Calculated properties

Crystal & Space group & Case & Theory & Result \\
\hline
spinel CdIn₂Se₄ & - & neutral vacancy on the In sublattice, In-rich & r2SCAN+rVV10 & defect formation energy 4.5 eV \\
Li₂SrCaAl₆N₈ & P4₂/m & - & DD-r2SCANH with spin-orbit coupling & calculated band gap 5.0 eV \\